Calculated properties

crystal  symmetry  system  expt.  method  result
Mo$_2$PoO$_8$  P$\bar{3}$m1, trigonal  -  -  HSE06  calculated band-gap energy 4.68 eV
CsV2SbO8  P21/c  -  -  r2SCAN  ρ$_{calc}$ 4.08 g/cm³; energy above the convex hull of competing phases 8 meV per atom; atomisation energy per atom 5.20 eV per atom
K2IrH6  Fm-3m  -  -  r2SCAN  enthalpy of formation -0.23 eV per atom
aluminum thiophosphate (AlPS$_4$)  P222, orthorhombic  -  -  the Bethe-Salpeter equation (on r2SCAN's bands)  total oscillator strength f$_{tot}$ of the first bright exciton 0.32 per nm³; E(S$_1$) − E(T$_1$) 318.5 meV; E$_b$^BSE (lowest singlet exciton) 1.203 eV; splitting between the lowest singlet and the lowest bright exciton 818 meV
bismuth sulfoiodide (BiSI)  Pmmn, orthorhombic  -  BiSI (Pnma): density 6.87 g/cm³ (298 K, X-ray)  r2SCAN+rVV10  ρ$_{calc}$ 5.77 g/cm³; energy above the convex hull of competing phases 48 meV per atom; atomisation energy per atom 2.81 eV per atom
Ta4WTe2  I4/mmm  -  -  r2SCAN+rVV10, from the optical spectrum  ħω_p (Drude) 2.91 eV
Zn2H4C(CO3)(OH)2  Cmm2  element: C  -  r2SCAN, with a core hole  site-averaged carbon 1s XPS binding energy calculated with a core hole 285.29 eV; site-to-site spread in C 1s binding energy (max − min) 5.50 eV
bismuth oxyiodate (BiO(IO$_3$))  Pca2$_1$, orthorhombic  -  -  r2SCAN, static, by perturbation theory  static powder SHG coefficient 8.87 pm/V; maximum static nonlinear optical coefficient d over all directions for parallel polarisations 15.11 pm/V
La$_6$PbBiO$_2$  Fm$\bar{3}$m, cubic  -  -  r2SCAN  magnetic moment per atom 0.00 μ_B/atom
MgRu2Si  Fm-3m  -  -  linear response in PBEsol  electron-phonon coupling strength 0.41
NaPd  Pm$\bar{3}$m, cubic  -  -  r2SCAN  volume per atom 17.7 A^3/atom
LaZnSn  P$\bar{6}$m2, hexagonal  -  -  r2SCAN  volume per atom 26.4 A^3/atom